Calculated properties

## WSSe, Sb dopant on a W site (Sb_W) (next to 4 S and 2 Se) in a sheet, 12.5% Sb substitution
r2SCAN results
thickness between the outermost atoms: 3.287 angstrom
mean dopant-site bond length (CN = 6): 2.665 angstrom
per-atom area change ΔA/A_0: 5.962 %

## HfPdCu (P4/nmm), neutral Cu vacancy, 24-atom cell
r2SCAN results
electronic density of states near the Fermi level (within about 0.4 eV): 0.350 states/eV per atom

## In6P3AsSb2 (Pm), Si dopant on a P site (Si_P) (site 2 of 3), 1 in every 6 substituted
HSE06 results
remark: doubtful: it includes the strain energy of another functional's geometry
ΔE_sub: 1.6 eV

## Ag2ZnAsSe2S2 (C2)
HSE06 results
remark: doubtful: it includes the strain energy of another functional's geometry
formation energy from the elements: -0.2 eV atom⁻¹

## In2S3 (indium(III) sulfide) (Cm)
DD-PBE0 results
calculated widest band gap in the vicinity of the Fermi level: 2.167 eV
calculated HOMO-LUMO energy gap ΔE_HL: 2.167 eV
experiment: In2S3 (I41/amd): band gap = 2.1 eV

## (001) SrH4N2 surface (I4_1/amd), film 10.9 angstroms in thickness
optPBE-vdW results
surface energy: 0.5 J/m^2

## InGaSe3 (P2_1/m), ultrathin sheet, 4 layers thick
rVV10 results
cleavage energy: -0.2 J/m^2

## Ti2AlN (P63/mmc), Sb substituting for Ti, 1 in 16
PBEsol results
ΔE_sub: 4.5 eV

## Pb4CdTe3S2 (Imm2)
r²SCANh results
calculated bandgap energy: 0.9 eV

## Mo8CP3 (P422)
optB88-vdW results
electronic density of states near the Fermi level (within about 0.4 eV): 0.722 states/eV per atom

## (010) LiCaGaN2 surface (P2_1/c), film 6.9 angstroms in thickness
r2SCAN results
surface energy: 1.4 J/m^2

## FeCoSi (Pnma)
LDA results
magnetic moment per atom: 0.2 Bohr magnetons per atom

## Cd4ZnS4Te (Imm2)
PBEsol results
calculated E_g (direct): 0.476 eV

## (001) Co8Au surface (I4/mmm), film 7.1 angstroms in thickness
HSE06 results
calculated bandgap energy: 0.0 eV

## (101) Ta4VMo surface (P4/mmm), film 12.1 angstroms in thickness
PBEsol results
electronic density of states near the Fermi level (within about 0.2 eV): 1.111 states/eV per atom

## Si4C (I4_1/amd), As dopant on a Si site (As_Si) (next to 2 C), 1 in every 40 substituted
r2SCAN results
c-axis length: 25.43 angstrom
relative change in mean atomic volume: 0.533 %

## (101) CaY4Pt5 surface (P4/mmm), film 13.5 angstroms in thickness
HSE06 results
work function φ: 3.6 eV

## VPd3 (P63/mmc), (0001) surface, 8.8 Å film
LDA results
electronic density of states near the Fermi level (within about 0.2 eV): 0.905 states/eV per atom
electron spin polarization in an energy window around E_F: 56.08 %
largest on-site spin moment: 1.706 μ_B

## HfRh6Ga (P4/mmm), neutral O interstitial (O_i), 32-atom host supercell, chemical potentials taken from the elemental phases
MACE-MPA-0 (machine-learned potential) results
energy of formation: -0.6 eV

## Bi3InSb2Te9 (Cm), ultrathin sheet, 1L nanosheet
rVV10 results
formation energy from the elements: -0.1 eV atom⁻¹

## Ti3W3Al2 (R32), Cr dopant on a W site (Cr_W), 1 in every 12 substituted
HSE06 results
electronic density of states near the Fermi level (within about 0.4 eV): 0.649 states/eV per atom

## Sn2PtSe6 (C2/m)
optPBE-vdW results
remark: doubtful: it includes the strain energy of another functional's geometry
formation energy from the elements: -0.3 eV atom⁻¹

## AuI (gold(I) iodide) (C2/m), ultrathin sheet, 2 layers thick
sX-LDA results
calculated bandgap energy: 2.5 eV

## InGaAl2P2SbAs (Cm)
PBEsol results
Voigt–Reuss–Hill shear modulus: 32.58 GPa
E_VRH: 83.85 GPa
highest Γ-point phonon frequency of the simulation cell: 391.2 cm⁻¹
mixing energy relative to InGaAl2P2Sb2 and InGaAl2P2As2 in the Cm structure: 17.23 meV per atom
ν_VRH: 0.287
empirical Vickers hardness estimate: 4.919 GPa